First-principles data

According to LDA, monoclinic Cr$_3$Ag$_3$Se$_2$STe$_3$ in No. 8 has a V/N of 20.9 Å^3/atom.

According to EAM (force field), the (100) face of orthorhombic W$_2$Ta in No. 69 (8.0 Å film) has a surface energy per unit area of 2.75 J m-2.